| crystal | space group | system | method | remark | result |
|---|---|---|---|---|---|
| Lu2Ni3Si5 (lutetium nickel silicide) | No. 72 | r2SCAN-relaxed structure, c < a < b | HSE06 + Boltzmann transport with a constant mean free path | the same calculation in r2SCAN missed its lab check | low-field Hall coefficient R_0 for H ∥ a at T = 295 K 5.12 ×10⁻¹⁰ m³/C; weak-field ordinary Hall coefficient at 295 K with the magnetic field along the b axis 8.92 ×10⁻¹⁰ m³/C; ordinary Hall coefficient R_0 in the low-field limit (T = 295 K, H ∥ c, negative for electrons) 11.9 ×10⁻¹⁰ m³/C; directional mean of the ordinary Hall coefficient for ω_cτ ≪ 1 at 295 K (R_H < 0 for electrons) 8.65 ×10⁻¹⁰ m³/C |
| Cu(111) with adsorbed SiICH3 | - | - | optB88-vdW//rev-vdW-DF2 | the same calculation in rev-vdW-DF2 missed its lab check; some starts fell apart, so it may be short-lived | formation energy with CH4(g), SiH4(g), HI(g) and H2(g) as reference species 0.65 eV |
| t-phase Hf0.5Zr0.5O2 (space group P42/nmc) with 12.5 cation% Ti | - | on a (001) polar-phase template at +2% epitaxial strain, in its own energetically favored orientation, one Hf14Zr14Ti4O64 quasirandom configuration | r²SCAN+rVV10 | the tetragonal cell is distorted, and is tetragonal only on average | average effective coordination number of O 3.0; mean bond length around O 2.093 Å |
| gaseous GeMeBr2 | - | name: dibromo(methyl)germanium | B2GP-PLYP-D3(BJ)//ωB97X-D3(BJ) | not checked against measurements | vertical IP 8.43 eV; adiabatic IE 7.43 eV; vertical first electron affinity 2.08 eV; electron affinity E(optimized neutral) − E(optimized anion) 2.94 eV; vertical detachment energy (VDE) of the anion 3.51 eV |
| wurtzite GaN | P63mc | Y on Ga's site, neutral, 1e20 defects/cm³, averaged over directions | PBEsol (partly with r²SCAN force constants) + T-matrix and Boltzmann transport | the same calculation in r2SCAN missed its lab check; from a small supercell, whose images affect the defect strongly | phononic thermal conductivity k_ph at 200 K 167 W/(m K); phononic thermal conductivity k_ph at 400 K 94.8 W/(m K); phononic thermal conductivity k_ph at 600 K 67.0 W/(m K) |
| gaseous NiPr | - | name: isopropylnitrene | B2GP-PLYP-D3(BJ)//ωB97X-D3(BJ) | - | electron affinity E(optimized neutral) − E(optimized anion) 0.24 eV |
| gas-phase DEA channel SnF(OH)3 + e⁻ → SnF(OH)2⁻ + OH | - | - | PBE0-D3(BJ)//ωB97X-D3(BJ) | not checked against measurements | 0 K thermochemical threshold energy 0.34 eV |
| clean (0001) surface of β-Si3N4 | - | Al atom (bonded to 2 C and Cl, and to N of the surface) of intact adsorbed AlMe2Cl, surface concentration Γ = 0.67 nm⁻² | r²SCAN ΔSCF on r²SCAN+rVV10 geometries | not checked against measurements; the surface is metastable, as it has a lower form; at best metastable, as a reacted form is lower | Al 2p3/2 XPS chemical shift vs. gas-phase Al(CH3)2Cl (its Al bonded to 2 C and Cl) 0.59 eV; initial-state part of the Al 2p3/2 shift (relative to Al bonded to 2 C and Cl in gaseous AlMe2Cl) 2.03 eV; final-state (screening) part of the Al 2p3/2 shift (relative to Al bonded to 2 C and Cl in gaseous AlMe2Cl) -1.44 eV |